ordered Mg$_{0.4}$Zn$_{0.6}$S$_{0.4}$Te$_{0.6}$ (space group Imm2, orthorhombic) was studied in GW (G0W0 from HSE06), where its calculated E$_g$ equals 2.5 eV. GaIn4As3P2 (space group R3m) was studied in SG4, where its cell volume per atom equals 26 Å³ per atom. Cd$_2$Zn$_4$S$_5$Se (space group R3m, rhombohedral) was studied in LDA+U, where its cell volume per atom equals 20 Å³ per atom. Within DFT-HSE06, KNa$_2$Au$_3$As$_2$ (potassium sodium gold arsenide) (space group R$\bar{3}$m, rhombohedral) is found to have an E$_f$ of -0.5 eV per atom.